Simulation summary

compound  space group  method  remark  result
InHgSeI  P3m1  r²SCAN+rVV10  -  average QTAIM charge of Hg 0.08 e; average QTAIM charge of In 0.98 e; average QTAIM charge of Se -0.76 e; average QTAIM charge of I -0.30 e
Ga4Rh4Ba3  I-43m  DFT (r2SCAN)  -  small-sphere absorption in water over the 400–700 nm range 19 μm²/μm³; small-sphere absorption in water over the 700–1350 nm range 6.8 μm²/μm³
Ni2Ba  P21/m  r²SCAN+rVV10  -  Ba 5p electron count per atom (filled states) 6.0; occupied Ba 5p band center relative to the Fermi level -14.15 eV; Ni 3d electron count per atom (filled states) 8.9; occupied Ni 3d band center relative to the Fermi level -1.87 eV
La3Rh2CuIn3  P-62m  DFT (r2SCAN)  -  width of the hyperbolic frequency range 0.00 eV; interband ε2 averaged over 800–2500 nm 34
AlTi4GeN2  P-6m2  DFT (r2SCAN)  -  E_f -1.29 eV atom⁻¹
PtCs3O4  I4/mmm  DFT (r2SCAN)  -  calculated band gap 0.88 eV
PuKRb2O5  Immm  DFT (r2SCAN)  -  bulk-to-shear modulus ratio 3.37; longitudinal sound velocity vL 3.48 km s⁻¹; vt 1.60 km s⁻¹; mean acoustic wave velocity 1.81 km s⁻¹; Debye temp. 201 K; κ_min 0.52 W/m-K
BaTl3  Cmcm  DFT (r2SCAN)  -  shear modulus 13.0 GPa; elastic modulus (E) 34.0 GPa; Poisson's coefficient ν 0.31; volumetric mass density 9.44 g/cm3; bulk modulus B 30.0 GPa; universal anisotropy index A^U 0.12
Al2InSc  P4/mmm  DFT (r2SCAN)  -  real permittivity ε′ at 633 nm 5.3; optical dielectric constant (imaginary part, 633 nm) 41
ZnBaOSe  Cmcm  DFT (r2SCAN)  -  cell volume per atom 20.9 Å3/atom
Ag2CaF8  P4/mcc  DFT (r2SCAN)  -  linear pressure coefficient of Eg -65.3 meV/GPa; calculated hydrostatic deformation potential of the gap (dE_g/dlnV) 1.67 eV; calculated dE_g^dir/d ln V 1.40 eV; bulk modulus B 25.5 GPa
Pb4Pt2BaNa  Amm2  DFT (r2SCAN)  -  real permittivity ε′ at 633 nm 3.5; optical dielectric constant (imaginary part, 633 nm) 16
AlMo2Si3  P1  DFT (r2SCAN)  -  E_f -0.45 eV atom⁻¹
Zn5Mg7Sr  Imm2  DFT (r2SCAN)  -  CIELAB lightness L* 91; a* coordinate in CIELAB color space 0.00; b* coordinate in CIELAB colour space 1; C* 1
PuCe2N2Te2  C2/m  DFT (r2SCAN)  -  average Bader volume per Ce atom 20.5 Å3; average Bader volume per Pu atom 19.7 Å3; average Bader volume per N atom 14.9 Å3; average Bader volume per Te atom 39.4 Å3
ZnSr2SbAs  Cmc21  hybrid DFT (HSE06)  -  calculated band gap 0.71 eV
AuPt2Mn  P4/mmm  DFT (r2SCAN)  -  (ρλ)_max (worst transport axis) 15.1 ×10⁻¹⁶ Ω m²; transport spin polarisation 58 %
SnInCa  P63/mmc  DFT (r2SCAN)  -  (ρλ)_max (worst transport axis) 105 ×10⁻¹⁶ Ω m²
Mg3HfNi8  R3m  DFT (r2SCAN)  -  density of states at the Fermi level 0.76 per eV per atom
monoclinic Al2Y4O9  -  hybrid DFT (HSE06)  -  calculated band gap 6.13 eV
Cu5Mg8Y5  Pmma  DFT (r2SCAN)  -  shear modulus 25.1 GPa; elastic modulus (E) 65.8 GPa; Poisson's coefficient ν 0.31; volumetric mass density 4.09 g/cm3; bulk modulus B 57.8 GPa; universal anisotropy index A^U 1.3
TaPt3Cu  C2/c  DFT (r2SCAN)  -  unscreened intraband plasma energy 3.66 eV; minimum principal-axis bare plasma energy ħω_p,min 2.80 eV; solar absorptance at zero transmittance 43 %; light transmittance τv of a 10 nm layer 17 %; width of the hyperbolic frequency range 0.00 eV; interband ε2 averaged over 800–2500 nm 38
Li3Sc3RhO8  R-3m  r²SCAN shifted to the HSE06 gap  -  refractive index for 589 nm light polarised normal to the c axis 1.88; c-axis refractive index at 589 nm 1.71
AlCo2Hf2  Immm  DFT (r2SCAN)  -  real permittivity ε′ at 633 nm -0.13; optical dielectric constant (imaginary part, 633 nm) 25
Al3Ir  P63/mmc  DFT (r2SCAN)  -  interband ε2 averaged over 800–2500 nm 7.2
ScRh2P2  I4/mmm  DFT (r2SCAN)  -  Sc 3d partial density of states at the Fermi level per eV per Sc atom 0.42; Rh 4d partial density of states at the Fermi level per eV per Rh atom 0.58; P 3p partial density of states at the Fermi level per eV per P atom 0.17
CrAlSc2S6  R3  DFT (r2SCAN)  -  magnetic moment at the Cr site 2.75 Bohr magnetons
Sr2RaF6  I4/mmm  DFT (r2SCAN)  -  electron band mass 0.60 mₑ
Ru3WSc2  P-3m1  DFT (r2SCAN)  metallic, and in good metals electrons carry most of the heat  bulk-to-shear modulus ratio 2.03; longitudinal sound velocity vL 5.82 km s⁻¹; vt 3.18 km s⁻¹; mean acoustic wave velocity 3.54 km s⁻¹; Debye temp. 422 K; κ_min 1.1 W/m-K
YSn  Cmcm  DFT (r2SCAN)  metallic, and in good metals electrons carry most of the heat  bulk-to-shear modulus ratio 1.71; longitudinal sound velocity vL 4.42 km s⁻¹; vt 2.53 km s⁻¹; mean acoustic wave velocity 2.81 km s⁻¹; Debye temp. 277 K; κ_min 0.58 W/m-K
VNiMg30O32  P4/mmm  hybrid DFT (HSE06)  -  calculated band gap 2.93 eV
CuTaO3F  P-1  DFT (r2SCAN)  -  C44 38.0 GPa; C55 39.5 GPa; C66 60.0 GPa; C14 3.4 GPa; C15 9.7 GPa; C16 -32.0 GPa